Computed values

Ag incorporated on the Cu sublattice in Pt₇Cu (Fm3̄m, cubic) (on 1 of 4 sublattice sites) was studied in HSE06 hybrid DFT, where its density of states within about 0.4 eV of the Fermi level equals 0.857 states/eV per atom.
Within TM, the Rb₂GeBr₂I₂ (100) surface (I4/mmm, tetragonal) (film 13.6 angstroms in thickness) is found to have an ionization energy of 5.02 eV.
Ta incorporated on the Nb sublattice (4-fold site) in SrNb₅O₈ (P4/m, tetragonal) (on 1 of 10 sublattice sites) was studied in HSE06 hybrid DFT, where its density of states within about 0.4 eV of the Fermi level equals 0.124 states/eV per atom.
A neutral Si-on-Co antisite in HfCoSi (P4/nmm) (24-atom cell, from the pure elements) was studied in TM (remark: doubtful: it includes the strain energy of another functional's geometry), where its defect formation energy equals 0.58 eV.
Within r2SCAN meta-GGA, SrCaPt₆Ga₄ (P6/mmm, hexagonal) is found to have an elastic constant C44 of 63.27 GPa, an energy of mixing from SrPt3Ga2 and CaPt3Ga2 in the P6/mmm structure of 1.046 meV/atom, a Poisson's ratio (Hill average) of 0.288, a longitudinal speed of sound in a polycrystal of 4.475 km/s, a transverse speed of sound in a polycrystal of 2.440 km/s and an elastic Debye temperature of 308.8 K.
Sc₂HfNiCu₂Al₃ (Cm, monoclinic) was studied in BEEF-vdW, where its density of states within about 0.4 eV of the Fermi level equals 0.576 states/eV per atom.
A neutral Cu vacancy in CaCu4In (F-43m) (24-atom cell, from the pure elements) was studied in r2SCAN meta-GGA, where its defect formation energy equals 1.03 eV.
Within DFT (PBEsol), a (11-20) film of Ga3AlPSb3 (about 8 Å thick (on the ordered crystal's own axes)) is found to have an electron affinity of 3.99 eV.
Au incorporated on the Cu sublattice in Y₂Rh₃Cu (R3̄m, rhombohedral) (on 1 of 4 sublattice sites) was studied in r2SCAN meta-GGA, where its lattice constant a equals 5.403 Å, its lattice constant c equals 12.44 Å, its mean distance from the doped site to its 6 nearest neighbours equals 2.670 Å and its change in volume per atom equals 1.586 %.
When PbTe (Fm-3m) is measured, the ionisation energy is 4.9 eV (photoemission threshold). Within DFT (PBEsol), the PbTe (112̄0) surface (P6₃/mmc, hexagonal) (film 13.5 angstroms in thickness) is found to have an ionization energy of 4.35 eV.
Within DFT (PBEsol), a nanosheet of ZrSnS₄ is found to have a calculated band gap of 0.21 eV.
Y₂CrCo₂Al (C2/m, monoclinic) was studied in PET-OMat-S (machine-learned potential), where its shear modulus (Hill average) equals 32.95 GPa, its Young's modulus (Hill average) equals 87.43 GPa, its highest zone-centre vibration of the computed cell equals 323.5 cm⁻¹, its Poisson's ratio (Hill average) equals 0.327, its longitudinal speed of sound in a polycrystal equals 4.570 km/s and its transverse speed of sound in a polycrystal equals 2.319 km/s.
Within DFT (PBEsol), V₂W (Fd3̄m, cubic) is found to have a Poisson's ratio (Hill average) of 0.324.
W incorporated on the Si sublattice in Hf₅Si₃ (P6₃/mcm, hexagonal) (on 1 of 12 sublattice sites) was studied in r2SCAN meta-GGA, where its density of states within about 0.4 eV of the Fermi level equals 0.529 states/eV per atom.
chalcopyrite AgGaSe₂ was studied in DFT-LDA, where its calculated gap between filled and empty levels equals 0.089 eV.
Within SevenNet-0 (machine-learned potential), Ga incorporated on the Si sublattice in Sr₂SiO₄ (Fddd, orthorhombic) (on 1 of 6 sublattice sites) is found to have a substitution energy of 4.96 eV.
Hf₅In₂ (C2/m, monoclinic) was studied in HSE12s, where its calculated band gap equals 0.00 eV.
Hf₂TiN₃ (P2₁/m, monoclinic) was studied in r2SCAN+SOC, where its density of states within about 0.4 eV of the Fermi level equals 0.345 states/eV per atom.
Mn incorporated on the Ge sublattice in Hf₃Ge₂ (P4/mbm, tetragonal) (on 1 of 12 sublattice sites) was studied in DFT (PBEsol), where its density of states within about 0.4 eV of the Fermi level equals 0.692 states/eV per atom, its spin polarisation near the Fermi level equals 1.58 % and its largest spin moment on one atom equals 1.263 μB.
The (10-11) surface of Co2Sb3 (R-3c) (5.2 Å film) was studied in v2-sregTM, where its work function equals 4.54 eV.
double perovskite LiLa₂SbO₆ was studied in HSE06 hybrid DFT, where its calculated band gap equals 6.07 eV.
A neutral Sr-on-Ba antisite in Ba2SrAg6 (P-31m) (27-atom cell, from the pure elements) was studied in MACE-MPA-0 (machine-learned potential), where its defect formation energy equals -0.01 eV.
Within DFT (PBEsol), the BaMnP (100) surface (P4/nmm, tetragonal) (film 3.8 angstroms in thickness) is found to have a density of states within about 0.2 eV of the Fermi level of 0.873 states/eV per atom and a largest spin moment on one atom of 2.256 μB.
Within r2SCAN meta-GGA, MgSn₂O₃ (C2/m, monoclinic) is found to have an onset of strong absorption (10 per μm) of 2.649 eV, a reflectance at 589 nm of 19.89 %, a refractive index at 589 nm of 2.610, an extinction coefficient at 589 nm of 0.001, a refractive index at 193 nm of 1.647 and an extinction coefficient at 193 nm of 1.202.